Ni2Pt7 (P-31m), (2-1-11) surface by RPBE => WF 5.3 eV
Sr3In (Fm-3m, cubic) by r²SCAN => ΔE_f -0.2 eV atom⁻¹